Fe4 Mn8 Y1 (Immm, orthorhombic), Mn-site Zn (Zn_Mn) (14-fold site), 1 out of 16 / DFT (PBEsol) (remark: doubtful) / density of states within about 0.4 eV of the Fermi level: 1.231 states/eV per atom / spin polarisation near the Fermi level: 7.09 % / net spin moment of the cell: 9.665 μB / largest spin moment on one atom: 2.237 μB
Mn2FeSn (F-43m), neutral Fe vacancy, 32-atom cell / DFT (PBEsol) (remark: doubtful) / density of states within about 0.4 eV of the Fermi level: 0.750 states/eV per atom / spin polarisation near the Fermi level: 54.39 % / net spin moment of the cell: 14.11 μB / largest spin moment on one atom: 2.963 μB
Ag1 In5 Ni2 Pd2 (P3m1, trigonal), neutral In vacancy (V_In) (site 5 of 5), cell size N_atoms = 30 / BEEF-vdW / density of states within about 0.4 eV of the Fermi level: 0.535 states/eV per atom
Pt1 Se2 Te2 Zr1 (P-3m1, trigonal), neutral Se antisite on the Te site (Se_Te), cell size N_atoms = 24 / r2SCAN meta-GGA / density of states within about 0.4 eV of the Fermi level: 0.270 states/eV per atom
Au3 Bi1 Ga4 Sr2 (C222, orthorhombic), Au-site Cd (Cd_Au) (5-fold site), 1 out of 9 / DFT (PBEsol) / density of states within about 0.4 eV of the Fermi level: 0.367 states/eV per atom
L12 Pt3Sn (Pm-3m, cubic), Pt-site Be (Be_Pt), 16.7% Be substitution / HSE06 hybrid DFT / density of states within about 0.4 eV of the Fermi level: 0.328 states/eV per atom
Ca9 In4 N1 (P-1, triclinic), neutral In vacancy (V_In), cell size N_atoms = 28 / HSEsol / density of states within about 0.4 eV of the Fermi level: 0.542 states/eV per atom
Se1 Si1 U1 (I4/mmm, tetragonal) / DFT (PBEsol) / density of states within about 0.4 eV of the Fermi level: 1.684 states/eV per atom / spin polarisation near the Fermi level: 58.21 % / largest spin moment on one atom: 1.381 μB
Ag7 Ga2 Mg3 (I4/mmm, tetragonal), neutral Mg vacancy (V_Mg) (12-fold site), cell size N_atoms = 24 / DFT (PBEsol) / density of states within about 0.4 eV of the Fermi level: 0.290 states/eV per atom
Co1 Ni7 (P-6m2, hexagonal), neutral B interstitial (B_i), cell size N_atoms = 24 / r2SCAN meta-GGA / density of states within about 0.4 eV of the Fermi level: 1.230 states/eV per atom / spin polarisation near the Fermi level: -75.09 % / net spin moment of the cell: 18.66 μB / largest spin moment on one atom: 2.050 μB
Ru5 V3 (Pbam, orthorhombic) / r²SCAN+rVV10 / density of states within about 0.4 eV of the Fermi level: 0.519 states/eV per atom
Co1 Mo3 Ta6 W2 (Immm, orthorhombic) / HSE12 / density of states within about 0.4 eV of the Fermi level: 0.445 states/eV per atom / energy of mixing from Ta6Mo5Co and Ta6W5Co in the Immm structure: 9.093 meV/atom
Bi3 Ga3 Zr10 (P-62m, hexagonal) / optB88-vdW / density of states within about 0.4 eV of the Fermi level: 0.667 states/eV per atom
Ag2 Ba4 O1 (P21/m, monoclinic), neutral Ba vacancy (V_Ba) (14-fold site), cell size N_atoms = 28 / DFT (PBEsol) / density of states within about 0.4 eV of the Fermi level: 0.696 states/eV per atom
Cu1 Ge1 Ti1 (I4/mmm, tetragonal), Ge-site Bi (Bi_Ge), 1 out of 18 / r2SCAN meta-GGA / density of states within about 0.4 eV of the Fermi level: 0.390 states/eV per atom
Al1 Ru2 W1 (Fm-3m, cubic) / r2SCAN meta-GGA / density of states within about 0.4 eV of the Fermi level: 1.034 states/eV per atom
Ni1 Ru1 Si1 (P3m1, trigonal), Ru-site Pt (Pt_Ru) (next to 5 Ni, 3 Ru and 6 Si), 8.33% Pt substitution / DFT (PBEsol) / density of states within about 0.4 eV of the Fermi level: 0.595 states/eV per atom
Ge2 Si5 Sn5 (P3m1, trigonal), neutral Ge antisite on the Sn site (Ge_Sn) (site 4 of 5), cell size N_atoms = 36 / r2SCAN meta-GGA / density of states within about 0.4 eV of the Fermi level: 0.069 states/eV per atom
Ga3 Pd1 Sr3 (P-1, triclinic), neutral Ga vacancy (V_Ga) (next to 1 Ga and 1 Pd), cell size N_atoms = 28 / r2SCAN meta-GGA / density of states within about 0.4 eV of the Fermi level: 0.662 states/eV per atom
Ca5Ge3 (I4/mcm), neutral Ca vacancy (5-fold site), 32-atom cell / r2SCAN meta-GGA (remark: doubtful: the average over energy may be far from the value at the Fermi level itself, and can even change the other way) / density of states within about 0.4 eV of the Fermi level: 0.503 states/eV per atom
As1 Sc5 Te5 (C2/m, monoclinic) / DFT-LDA / density of states within about 0.4 eV of the Fermi level: 0.419 states/eV per atom
bcc Cr, Co substitutional (Co_Cr), 1 out of 32 / r2SCAN meta-GGA (remark: doubtful) / density of states within about 0.4 eV of the Fermi level: 0.238 states/eV per atom / spin polarisation near the Fermi level: 46.75 % / net spin moment of the cell: 3.7 μB / largest spin moment on one atom: 2.630 μB
Nb1 Ni7 (P-6m2, hexagonal), neutral Ni vacancy (V_Ni) (site 3 of 3), cell size N_atoms = 24 / DFT (PBEsol) (remark: doubtful: the average over energy may be far from the value at the Fermi level itself, and can even change the other way) / density of states within about 0.4 eV of the Fermi level: 1.399 states/eV per atom
Al3 Ti1 (I4/mmm, tetragonal), Ti-site Cd (Cd_Ti) (site 2 of 2), 12.5% Cd substitution / AM05 / density of states within about 0.4 eV of the Fermi level: 0.369 states/eV per atom